DFT results

[MS1] ZnAs2 (P21/c), Sb substituting for Zn (site 2 of 2), 1 in 8 (remark: doubtful: it includes the strain energy of another functional's geometry): substitution energy = 1.96 eV
[HSE] stannite SnCdCu2Se4, Pd_Cu center, 1 in every 8 substituted: calculated gap between filled and empty levels = 0.000 eV
[GGA-PBEsol] Cu11In9 (P2/m), Cd substituting for In (site 1 of 5), 1 in 18: substitution energy = -0.13 eV
[rev-vdW-DF2] Ti2Ag (I4/mmm), Pb substituting for Ag, 1 in 9: density of states within about 0.4 eV of the Fermi level = 0.889 states/eV per atom
[r²SCAN] Cu2HgSiSe4 (Pmn21), W substituting for Hg, 1 in 4: lattice constant a = 7.972 Å, lattice constant b = 6.842 Å, lattice constant c = 6.542 Å, mean distance from the doped site to its 4 nearest neighbours = 2.483 Å, change in volume per atom = -1.020 %
[HSE03] GeSi5(010) slab (P21/m, No. 11), 7.7-Å-thick slab passivated with hydrogen: ionization energy = 5.01 eV
[BEEF-vdW] InGa4AsSb4 (Imm2), (100) surface, 4.3 Å film: electron affinity = 4.01 eV
[r²SCAN] RhIr (P4/mmm, No. 123), B_i⁰ center, Ir-rich case, periodic cell with 32 atoms: defect formation energy = 0.26 eV
[SevenNet-0 (machine-learned potential)] Eu2O2S(10-11) slab (P-3m1, No. 164), 11.9-Å-thick slab: surface energy = 0.95 J/m2
[HISS] Co4Pd2PtMn2 (C2/m): calculated band gap = 0.00 eV
[GGA-PBEsol] Pt2ZrSe4Te2 (P3m1, No. 156), Ta_Zr center, 1 in every 4 substituted: density of states within about 0.4 eV of the Fermi level = 0.345 states/eV per atom
[LDA] ScZr2N3, (10-10) film, about 11 Å thick ({211} on the underlying cubic axes): work function = 4.24 eV
[HSE06+D3(BJ)] HfSe5 (Cmcm, No. 63), V_Se⁰ center (6-fold site), 36-atom supercell: calculated widest gap near the Fermi level = 1.070 eV, calculated gap between filled and empty levels = 1.070 eV
[r²SCAN] Ga2InZr2 (P4/mbm, No. 127), Ge_Ga center, 1 in every 12 substituted: density of states within about 0.4 eV of the Fermi level = 0.483 states/eV per atom
[TM] Zn5Co2La, slab cut parallel to the (010) plane, ca. 7 Å thick, in the ordered crystal's own setting, outermost Zn sites occupied by Cd: work function = 3.88 eV
[LDA] TiZrSi, slab cut parallel to the (001) plane, ca. 7 Å thick, in the ordered crystal's own setting, outermost Zr sites occupied by Hf: density of states within about 0.2 eV of the Fermi level = 1.027 states/eV per atom
[LDA] Be2PN3 (Cmc21, No. 36), Se_N center (next to 3 Be and 1 P), 1 in every 18 substituted (remark: doubtful): net spin moment of the cell = 0.479 μB, largest spin moment on one atom = 0.097 μB
[HSEsol] NiPt3Ca2Ge4 (P-4m2, No. 115), V_Pt⁰ center (4-fold site), 30-atom supercell: density of states within about 0.4 eV of the Fermi level = 0.381 states/eV per atom
[PET-MAD-S 1.6 (machine-learned potential)] Ir7Y4Ge6 (Im-3m, No. 229), Ir_i⁰ center, relative to the pure elements, supercell of 34 atoms: defect formation energy = 3.54 eV
[HSEsol] Ga2O3 (P63/mmc, No. 194): calculated widest gap near the Fermi level = 3.835 eV, calculated gap between filled and empty levels = 3.835 eV; vs lab value: Ga2O3 (monoclinic, C2/m): band gap = 4.9 eV
[GGA-PBEsol] Ni5LiCs4S8 (P1, No. 1), intermediate pair (remark: doubtful: the moment doesn't fit the electron count, so bands are partly filled on this k-mesh): net spin moment of the cell = 1.699 μB, largest spin moment on one atom = 0.234 μB
[HSE06+D3(BJ)] Ga4Se3S (P-6m2, No. 187), V_Se⁰ center (site 3 of 3), relative to the pure elements, supercell of 48 atoms (remark: doubtful: it includes the strain energy of another functional's geometry): defect formation energy = 3.31 eV
[r2SCAN+rVV10] V2PdS2Se4 (C2/m, No. 12), nanosheet, 1-layer slab: work function = 5.49 eV
[r²SCAN] GaRh2Ta (P4/mmm, No. 123), V_Ga⁰ center, 32-atom supercell: density of states within about 0.4 eV of the Fermi level = 0.544 states/eV per atom
[optB88-vdW] La2Ni2Zn (C2/m): density of states within about 0.4 eV of the Fermi level = 0.850 states/eV per atom
[HSE] Cr4V5(100) slab (I4/mmm, No. 139), 8.7-Å-thick slab: calculated band gap = 0.00 eV
[HSEsol] Sc2S (P63/mmc), (10-10) surface, 14.8 Å film: density of states within about 0.2 eV of the Fermi level = 0.722 states/eV per atom
[PET-OMAD-S+D3(BJ) (machine-learned potential)] BiNa2Cs (Pmmn, No. 59) (remark: doubtful: it relaxed to a cell whose proportions differ from the given one's by over 8%): shear modulus (Hill average) = 10.50 GPa, Young's modulus (Hill average) = 25.27 GPa, Poisson's ratio (Hill average) = 0.204
[r²SCAN] Nb2TiSi6 (C222, No. 21), Al_Si center (next to 4 Nb, 9 Si and 1 Ti), 1 in every 24 substituted: density of states within about 0.4 eV of the Fermi level = 0.269 states/eV per atom
[MACE-MPA-0 (machine-learned potential)] SnZr2Pb3O9 (Cm, No. 8): elastic Debye temperature = 335.1 K
[optB88-vdW] RhIr3La2Ge4 (P-4m2, No. 115), Rh_Ge⁰ center (site 1 of 3), relative to the pure elements, supercell of 30 atoms (remark: doubtful: it includes the strain energy of another functional's geometry): defect formation energy = 0.70 eV
[GGA-PBEsol] CdBaSbF (P4/nmm, No. 129), Si_Sb center, 12.5% Si substitution (remark: doubtful): net spin moment of the cell = 0.293 μB, largest spin moment on one atom = 0.037 μB